DFT-r2SCAN run on Cd₄SrO₅ (space group I4/m) finished: nearest neighbours (Cd–O) = 2.27 Å, nearest neighbours (Sr–O) = 2.43 Å
r²SCAN+rVV10 run on HgRbI₆ (space group C2/m) finished: nearest neighbours (Hg–I) = 2.63 Å, nearest neighbours (I–I) = 3.02 Å, nearest neighbours (Rb–I) = 3.64 Å
DFT-r2SCAN run on Ag₂Mg₉Sr₃ (space group Immm) finished: nearest neighbours (Mg–Ag) = 2.86 Å, nearest neighbours (Mg–Mg) = 2.92 Å, nearest neighbours (Sr–Mg) = 3.47 Å, nearest neighbours (Sr–Ag) = 3.51 Å
r²SCAN+rVV10 run on Mg₂K₂SbP (space group P4mm) finished: nearest neighbours (Mg–P) = 2.68 Å, nearest neighbours (Mg–Sb) = 2.86 Å, nearest neighbours (K–P) = 3.51 Å, nearest neighbours (K–Sb) = 3.51 Å
DFT-r2SCAN run on KSi (space group I4₁/acd) finished: nearest neighbours (Si–Si) = 2.41 Å, nearest neighbours (K–Si) = 3.47 Å
r²SCAN+rVV10 run on CdK₃Cl₅ (space group I4/mcm) finished: nearest neighbours (Cd–Cl) = 2.45 Å, nearest neighbours (K–Cl) = 3.03 Å
r²SCAN+rVV10 run on Tl4YNp3Se8 (space group R-3m) finished: nearest neighbours (Y–Se) = 2.88 Å, nearest neighbours (Np–Se) = 2.93 Å, nearest neighbours (Tl–Se) = 3.29 Å
DFT-r2SCAN run on ZnPt₉Mo₂ (space group P4/mmm) finished: nearest neighbours (Mo–Pt) = 2.71 Å, nearest neighbours (Pt–Pt) = 2.77 Å, nearest neighbours (Pt–Zn) = 2.78 Å
DFT-r2SCAN run on SrCaHf2O6 (space group Imm2) finished: nearest neighbours (Hf–O) = 2.07 Å, nearest neighbours (Ca–O) = 2.38 Å, nearest neighbours (Sr–O) = 2.44 Å
r²SCAN+rVV10 run on C₁₃H₁₁BrN₂O₃S (space group P2₁) finished: nearest neighbours (O–S) = 1.44 Å, nearest neighbours (C–Br) = 1.90 Å
DFT-r2SCAN run on Pt₂Co (space group Pnma) finished: nearest neighbours (Co–Pt) = 2.62 Å
r²SCAN+U run on Cs2NpCl4F2 (space group I4/mmm) finished: nearest neighbours (Np–F) = 2.09 Å, nearest neighbours (Np–Cl) = 2.66 Å, nearest neighbours (Cs–Cl) = 3.67 Å
r²SCAN+rVV10 run on CdSrLi₂Cl₆ (space group C2/c) finished: nearest neighbours (Li–Cl) = 2.34 Å, nearest neighbours (Cd–Cl) = 2.57 Å, nearest neighbours (Sr–Cl) = 2.82 Å
DFT-r2SCAN run on ScPd4In (space group C2/m) finished: nearest neighbours (Sc–Pd) = 2.74 Å, nearest neighbours (Pd–In) = 2.77 Å
r²SCAN+rVV10 run on AuPdAg₂I₆ (space group P-1) finished: nearest neighbours (Pd–I) = 2.63 Å, nearest neighbours (Au–I) = 2.71 Å, nearest neighbours (Ag–I) = 2.90 Å
r²SCAN+rVV10 run on C₁₀H₈N₄O₂ (space group P-1) finished: nearest neighbours (C–H) = 1.08 Å, nearest neighbours (O–N) = 1.25 Å, nearest neighbours (C–N) = 1.32 Å